With DD-PBE0, we obtain for a neutral Sc vacancy in ScNiAlO4 (Imma) (28-atom cell) (remark: not the ground state) a calculated largest energy gap near the Fermi level of 1.164 eV, a calculated energy of the lowest unoccupied state relative to the highest occupied state of 0.000 eV, a total spin moment per cell of 5 μB and a highest spin moment of any atom of 1.266 μB.
Calculations on orthorhombic Ta3MoS6Se2 (Imm2) with r2SCAN+D3(BJ) yield a DOS within ~0.4 eV of EF of 0.497 states/eV per atom.
With DFT-PBEsol, we obtain for the (10-10) surface of hexagonal TaWCo4 (P6_3mc) (4.0 Å film) a DOS within ~0.2 eV of EF of 1.249 states/eV per atom, a near-EF spin polarization of -7.84 % and a highest spin moment of any atom of 0.915 μB.
With HSEsol, we obtain for the (100) surface of SrMg2AuGa (I4mm) (8.9 Å film) a calculated band-gap energy of 0.00 eV.